KSnP in P6₃mc
functional: rSCAN
hole mass (harmonic mean over directions): 0.446 m_e

C₁₈H₁₈Cl₂N₂O₂ in P-1
functional: r²SCAN+rVV10
remark: doubtful
hole mass (harmonic mean over directions): 3.063 m_e

ScCsSe₂O₈ in P-3m1
functional: MS2
remark: doubtful
hole mass (harmonic mean over directions): 3.504 m_e

CaCdOS in P6₃mc, uniaxially strained by +0.5% along [0001]
functional: SCAN
hole mass (harmonic mean over directions): 0.561 m_e

C14H12N2Se4 in P-1, at 2 GPa
functional: r²SCAN+rVV10
hole mass (harmonic mean over directions): 2.253 m_e

Cd5HgS3Te3 in Cm, +0.8% biaxial strain in the (001) plane
functional: GGA-PBEsol
remark: doubtful: the gap is so narrow that the bands may be inverted
hole mass (harmonic mean over directions): 0.124 m_e

C₈H₁₈N₂Te₄ in C2/m
functional: rVV10
hole mass (harmonic mean over directions): 0.738 m_e

GaSeS in P-1
functional: r²SCAN+D3(BJ)
remark: doubtful
hole mass (harmonic mean over directions): 1.060 m_e

YHfNO₂ in I2₁2₁2₁, at 20 gigapascals
functional: r²SCAN+rVV10
hole mass (harmonic mean over directions): 1.031 m_e

Hf₂ZrMoO₈ in P-42m
functional: r²SCAN
remark: doubtful
hole mass (harmonic mean over directions): 1.393 m_e

Cs₂ZrClBr₅ in I4mm
functional: HSE
remark: doubtful
hole mass (harmonic mean over directions): 1.459 m_e

BeCuGaSe3 in Cc, +1% biaxial strain in the (001) plane
functional: GGA-PBEsol
hole mass (harmonic mean over directions): 0.315 m_e
energy relative to the unstrained cell: 1.819 meV/atom
mean in-plane stress, positive in tension: 1.492 GPa

BaMgTe₂ in P4/mmm
functional: r²SCAN
remark: doubtful: the gap is so narrow that the bands may be inverted
hole mass (harmonic mean over directions): 0.274 m_e

pyrochlore Sc₂Si₂O₇, +6.75% shear deformation between [001] and [110]
functional: GGA-PBEsol
remark: doubtful
hole mass (harmonic mean over directions): 1.371 m_e

Ne in Fm-3m
functional: r²SCAN
remark: doubtful
hole mass (harmonic mean over directions): 6.113 m_e

C₁₀H₉N₃ in P-1, at 2 gigapascals
functional: optB88-vdW
hole mass (harmonic mean over directions): 2.491 m_e

BaSnSb₂O₈ in C2/m
functional: GGA-PBEsol
remark: doubtful
hole mass (harmonic mean over directions): 2.405 m_e

CsCl-type CsBr, (110)-plane biaxial strain: -0.8%
functional: EV93
remark: doubtful
hole mass (harmonic mean over directions): 1.541 m_e

C5H5NS3 in P-1
functional: HSE06+D3(BJ)
remark: doubtful
hole mass (harmonic mean over directions): 2.733 m_e

Hf₂ZrTiO₈ in P-42m
functional: GGA-PBEsol
remark: doubtful
hole mass (harmonic mean over directions): 2.269 m_e

SrZnSi2O6 in R-3
functional: PBEsol+D3
hole mass (harmonic mean over directions): 1.764 m_e

CBrN in Pmmn
functional: TASK
remark: doubtful
hole mass (harmonic mean over directions): 2.296 m_e

Mg₂In₃GaO₈ in R-3m
functional: GGA-PBEsol
hole mass (harmonic mean over directions): 1.321 m_e

CaF2 in Fm-3m, -1% uniaxial strain along [111]
functional: GGA-PBEsol
hole mass (harmonic mean over directions): 1.968 m_e
energy relative to the unstrained cell: 0.373 meV/atom
uniaxial stress, positive in tension: -0.898 GPa

Bi₂Te₃ in P-3m1
functional: PBEsol+D3(BJ)
hole mass (harmonic mean over directions): 0.450 m_e
observed: Bi2Te3 (R-3m): hole mass 0.21 m_e (300 K)

rutile GeO₂ in P4₂/mnm
functional: WC
hole mass (harmonic mean over directions): 1.228 m_e

ZrGeO₄ in I-4m2
functional: GGA-PBEsol
remark: doubtful
hole mass (harmonic mean over directions): 5.332 m_e

C₆H₁₄N₄O₆ in P2₁/c, +4.5% biaxial strain in (100), no Poisson relaxation
functional: LDA
remark: doubtful
hole mass (harmonic mean over directions): 8.026 m_e

C₉H₄Cl₃IO in P-1, at 3 gigapascals
functional: LDA
hole mass (harmonic mean over directions): 2.151 m_e

Cd₂La₃YO₈ in Amm2
functional: GGA-PBEsol
remark: doubtful
hole mass (harmonic mean over directions): 0.755 m_e

Cs3SO4H in P-43m
functional: r²SCAN+rVV10
hole mass (harmonic mean over directions): 0.542 m_e

MgCu2SiS4 in I-42m
functional: N12
hole mass (harmonic mean over directions): 0.775 m_e
shear modulus (Hill average): 32.48 GPa
Young's modulus (Hill average): 85.94 GPa
elastic constant C11: 112.8 GPa
elastic constant C12: 71.25 GPa